At the r2SCAN+rVV10 level, the (203) surface of C2ONSF [Pca21] shows an E_surf of 0.1 J m⁻².
At the r²SCAN level, a neutral iron vacancy (VFe) in Fe6Ga [C2/m, monoclinic] (Fe-rich) shows an E_f of 1.7 eV.
According to r²SCAN, HfOsAs [F-43m] has an E_form of -0.4 eV/atom.
According to r²SCAN, ZrPdGa2 [Pnma] has a mean E_vac for a set of vacancies of 1.51 eV.
Experimentally, NaLaW2O8 (I41/a) has an optical gap of 4.07 eV (powder, UV absorption spectroscopy). At the HSE06+D3 level, scheelite-type sodium lanthanum tungstate [I-4, tetragonal] shows a computed E_gap of 5.8 eV.
According to r²SCAN, the BaPd3Sn2 (20-21) surface [P6mm, hexagonal] has an E_surf of 0.7 J m⁻².
At the HSE level, Ti3V2O9 [C2/c, monoclinic] shows a computed E_gap of 2.4 eV.
According to r2SCAN+U, KFePO4 [P2_1/c, monoclinic] has a ρ of 3.06 g/cm³ and a formation energy with respect to competing phases of -30 meV/atom.